{"compound": "gaseous RuCl2(CO)", "system": "name: carbonyldichlororuthenium", "method": "PBE0-D3(BJ)//ωB97X-D3(BJ)", "remark": "not checked against measurements; a ground state's spin is unsure", "AIE [eV]": 9.17}
{"compound": "4H-silicon carbide", "system": "interstitial nitrogen atom, 4H polytype, neutral, 1 unpaired electron, 1e20 defects/cm³, 300 K, relaxation-time approximation", "method": "HSE06 (partly with r2SCAN force constants) + T-matrix and Boltzmann transport", "remark": "the same calculation in r2SCAN missed its lab check; leaves out scattering by the defect's spin or reorientation; from a small supercell, whose images affect the defect strongly", "frequency up to which the spectral thermal conductivity integrates to 50% of κ_lat [THz]": 3.1, "MFP at the 50% point of the phonon thermal conductivity accumulation function [nm]": 1200}
{"compound": "Gd-doped wurtzite GaN with Gd on 16.7% of cation sites", "system": "stress-free, one quasi-random Ga40Gd8N48 cell, uniform polarization reversal through the layered hexagonal structure", "method": "LDA", "spontaneous polarization P_s (half the switched charge along c) [μC cm⁻²]": 122.9}
{"compound": "amorphous-phase Hf₂Si₂O₅N₂", "system": "reaction Si-O + HF → Si-F + H-O of one molecule with one Si-O bond, at one 1.6 Å bond picked for a low transition state, with the attacked Si bonded to 3 O and 1 N, and the leaving O to 1 Si and 1 Hf at an angle of 137° to the bond", "method": "r2SCAN+rVV10", "remark": "barely checked against measurements; a learned potential made the glass; other bonds change too; probably about 0.2 eV too low, to judge by coupled cluster on molecules; the search is unsure in glasses with a metal; the highest of 2 saddles; includes the molecule's move from another atom, where it may react more easily; the attacked bond doesn't fully break", "barrier to reaction from the molecule's energetically most favourable state beside the bond [eV]": 0.06}
{"compound": "dried amorphous SiO2, with strained, exposed Si and 1.4 free OH per nm²", "system": "N atom (bonded to 2 H and N, and to Si of the surface) of intact adsorbed N2H4, coverage 0.69 per nm²", "method": "r2SCAN ΔSCF on r2SCAN+rVV10 geometries", "remark": "its lab check passed, but had no case like this; one small patch, and a learned potential made the glass; the surface is metastable, as it has a lower form", "nitrogen 1s ionisation energy referred to the adsorbate-free surface's vacuum level after calibration against a single measured line [eV]": 408.45}
{"compound": "one Mo atom on free-standing monolayer 1H-MoS2 with a vacancy of one Mo and three of its S neighbours (cut from the upper face)", "system": "at the transition state for passing through", "method": "r2SCAN+rVV10", "remark": "a lower path may be missing", "signed height from the midplane of the layer, positive above [angstrom]": 0.42, "Bader charge on the Mo atom [e]": 0.87, "Hirshfeld moment on Mo [μ_B]": 0.00, "total magnetization [μ_B]": 0, "shortest molybdenum–sulfur distance [angstrom]": 2.33, "nearest-neighbour Mo-Mo distance [angstrom]": 2.52}
{"compound": "the gas-phase dissociation SnH3(NMe2) → SnH3 + NMe2", "method": "B2GP-PLYP-D3(BJ)//ωB97X-D3(BJ)", "remark": "not checked against measurements", "ΔE_diss(0 K) [eV]": 2.59}
{"compound": "(0001)-oriented α-Al₂O₃ with its surface hydroxylated to 15.3 bridging OH per nm²", "system": "Cl atom (bonded to Hf; accepting an H bond from O; one of 4 alike) of intact adsorbed HfCl4, coverage 0.73 per nm²", "method": "r2SCAN on r2SCAN+rVV10 geometries", "ground-state QTAIM charge of Cl [e]": -0.66, "atoms-in-molecules (AIM) charge on Cl with the core vacancy present and its charge counted [e]": 0.06, "Bader electrons gained by the adsorbate upon core-hole creation (overestimates the charge transfer)": 0.16, "spread of the Cl 2p3/2 initial-state shifts across like atoms (highest minus lowest) [eV]": 0.16}
{"compound": "Ir(111) with adsorbed Ir(CH₂CHCH₂)₂", "method": "rev-vdW-DF2", "remark": "this method missed its lab check", "formation energy, ΔE_form, using solid Ir, CH₄ gas and H₂ gas as references [eV]": 4.64}
{"compound": "a-InGaZnO₄ model prepared by cooling at 270 K/ps", "system": "O atom (bonded to 2 In and 1 Zn; 2.86 Å from the defect) at an O vacancy holding one H (charge -1; as H on metal; the missing O was bonded to 1 In, 1 Ga and 2 Zn; nearest metals Ga at 1.9 Å, Zn at 2.4 Å, Zn at 2.5 Å, In at 2.9 Å and Ga at 3.4 Å)", "method": "HSE06 on r2SCAN geometries", "remark": "such values missed their lab check; a learned potential made the glass; it may ionize in a larger cell; metals trap two of the electrons, and in HSE06 such forms are almost never as stable as charge +1", "C_Q (e²qQ/h) of ¹⁷O [MHz]": 4.46}
{"compound": "Ru(acac)2(CO)2 adsorbed on Ru(0001) precovered with 15.7 Si per nm²", "system": "1.59 nm² cell, acac: acetylacetonate", "method": "rev-vdW-DF2", "remark": "this method missed its lab check on clean surfaces; the search may have missed a lower arrangement of the layer; it binds differently on the clean surface", "E_ads − E_ads(clean surface), positive if weaker [eV]": 2.02}
{"compound": "Mo(110) slab with a p(2×1) array of O adatoms in threefold-coordinated hollows (½ monolayer)", "system": "surface Mo atom (bonded to 2 O and 10 Mo, and to N of the adsorbate; 1.0 Å below the adsorbate-free surface's top heavy atom) beside intact adsorbed ZrCp(NMe2)3, coverage 0.89 per nm²", "method": "PBEsol ΔSCF on r2SCAN+rVV10 geometries", "remark": "its lab check passed, but had no case like this; at best metastable, as a reacted form is lower", "Mo 3d5/2 binding energy (referenced to the Fermi level, calibrated to one measured line) [eV]": 228.27, "Mo 3d5/2 binding energy shift relative to the substrate peak [eV]": 0.38}